Calculated properties

1. La2Rh3Co2B4 (Fmmm), neutral Rh-on-La antisite, 33-atom cell: GGA-PBEsol DOS near EF (about ±0.4 eV) 0.358 states/eV per atom
2. Na₂Li₂SrP₂ (R3̄m), (112̄0) facet, 4.4 Å film: SCAN+rVV10 electron affinity (EA) 2.19 eV
3. Sc₈P₄SeS₃ (Fmm2): r²SCAN mean interatomic distance between sulfur and its 6 nearest neighbouring atoms 2.679 Å
4. BaO₆Br₂ (C2/c), neutral V(O) (site 1 of 3), 36-atom cell: r²SCAN calculated max. energy gap near EF 3.047 eV, calculated energy of the lowest unoccupied state relative to the highest occupied state 3.047 eV
5. SrPt₂Zn₄ (P4₂/mnm), (100) facet, 11.5 Å film: GGA-PBEsol specific surface energy 1.41 J m-2
6. CsK₂Br₃ (Immm), neutral V(Br) (site 2 of 2), 30-atom cell, from the pure elements: r²SCAN E_f 4.46 eV
7. In₈P₅As₂Sb (Amm2), neutral V(In) (site 2 of 4), 32-atom cell: HSE calculated energy of the lowest unoccupied state relative to the highest occupied state 0.000 eV
8. Ba3SrPt3 (R-3), (0001) surface, 12.0 Å film: DFT-LDA (remark: doubtful: it includes the strain energy of another functional's geometry) specific surface energy 0.52 J m-2
9. Pt₂Sn₃ (P6₃/mmc), Fe(Pt), 8.33% Fe: r²SCAN degree of spin polarisation around EF -5.88 %, total spin moment ms of the cell 2.164 Bohr magnetons, maximum local spin moment 2.604 Bohr magnetons
10. Sc₃RhPt₃ (R3̄), Pd(Rh) (14-fold site), 1 in 4: r²SCAN length of lattice vector a 12.25 Å, unit-cell edge length c 5.551 Å, avg. dopant–NN distance (14 neighbors) 2.970 Å, atomic volume change ΔΩ/Ω0 0.235 %
11. Ni₃Au₂Zn₃ (P4̄m2): GGA-PBEsol formation energy -0.16 eV per atom
12. Sr2TaNbO6 (P4/mmm): GGA-PBEsol DOS near EF (about ±0.4 eV) 0.242 states/eV per atom